Calculated properties

## one O<sub>2</sub> molecule on defect-free suspended single-layer InSe
rev-vdW-DF2 on r²SCAN+rVV10 geometries results
remark: r2SCAN+rVV10 missed its lab check on the few such cases measured; the gas bonds to the opening on its way, and may stay there; the molecule can also react with the sheet; partly strain, at r2SCAN+rVV10's lattice constant
energy of the penetration transition state with respect to the free gas: 2.44 eV
activation energy for permeation from the physisorbed state: 2.52 eV

## V2N (P-31m), Hf migration by the vacancy mechanism, on V's site, paired with a vacancy of V
r2SCAN meta-GGA results
remark: this method missed its lab check
activation energy for diffusion with a frozen-in vacancy concentration: 2.37 eV

## Ir(111) surface with a 1/4 ML (2×2) oxygen overlayer in fcc hollow sites, C atom (in C2H7NSi; bonded to 3 H and N; one of 2 alike) of reacted SiH3(NMe2) (split into C2H7NSi (on Ir and O), H (on Ir) and OH (with O from the slab, with no bond to the surface)), adsorption density 0.98 nm⁻²
r²SCAN ΔSCF on r²SCAN+rVV10 geometries results
remark: its lab check passed, but had no case like this; other products may be lower
C 1s core-level binding energy (CLBE, Fermi-level reference, aligned to one measured peak): 284.88 eV

## alpha-cristobalite SiO<sub>2</sub> (101) surface carrying 4.9 × 10¹⁴ single silanols/cm², band of the Mo-Cl stretch of Cl bonded to Mo (mixed with the Mo-S stretch of SH bonded to Mo; one mode per cell) at the reacting site after the step O-MoOCl3* + H2S → O-MoOCl2(SH)* + HCl (earlier: MoOCl4 binds at O-H and loses Cl as HCl), 1.6 nm² surface cell
r²SCAN+rVV10 results
remark: the product may have lower forms
average length of the stretching bonds: 2.337 angstrom
Cartesian spring constant between the bonded atoms along the internuclear axis: 9.1 eV/Å²

## fluorinated bixbyite In<sub>2</sub>O<sub>3</sub>(111), F areal density 3.4 × 10¹⁴ cm⁻², ligand transfer F* + Hacac → acac* + HF, which hands acac to a top In atom (originally bonded to 3 O and 3 F), 1.78 nm² supercell
HSE06-D3(BJ)//r²SCAN+rVV10 results
remark: r2SCAN+rVV10 missed its lab check on barriers; a barrierless path may exist; a higher saddle may lie on the way; a more strongly bound state lies off this path; no saddle was found; the barrier may be largely the molecule's release from another site; the ligand ends on another atom; the reagent may bind far more strongly at the surface's O
overall barrier including desorption (largest rise from any state to a later one): 0.53 eV

## gallium monoarsenide, Be-As pair (Be<sub>Ga</sub>–As<sub>Ga</sub>), charge 0, spin 1/2, about Cs symmetry, nucleus: As with 3 Ga at 2.48 to 2.49 Å and 1 As at 2.52 Å, 4.13 Å from the atom with the most spin, mean of 2 alike
DD-PBE0 on HSE06 geometries results
C<sub>Q</sub>(⁷⁵As): 124 MHz
integrated spin magnetization in the atom's Voronoi volume: 0.125 electrons

## amorphous InGaZnO<sub>4</sub> with 6.9 OH/nm², band of the wag of SiH2 bonded to N and O (one mode per cell) at the reacting site before the step O-SiH2(NHtBu)* + H2O → O-SiH2(OH)* + tBuNH2 (earlier: SiH2(NHtBu)2 binds at O-H and loses NHtBu as tBuNH2), 1.2 nm² surface cell
DFT (PBEsol) results
remark: such values missed their lab check in r2SCAN+rVV10; one small patch, and a learned potential made the glass
harmonic frequency: 871 cm⁻¹

## HfO<sub>2</sub> in the tetragonal P42/nmc phase with 12.5% cerium substitution on the cation sublattice, film constrained in plane to the (111) net of the polar phase, biaxially strained by 0%, own lowest-energy orientation, alloy modeled by one Hf<sub>28</sub>Ce<sub>4</sub>O<sub>64</sub> SQS
HSE06 on r²SCAN+rVV10 geometries results
remark: the same calculation in r2SCAN+rVV10 missed its lab check; the tetragonal cell is distorted, and is tetragonal only on average
relative energy (polar Pca2_1 film = 0): 47.9 meV per formula unit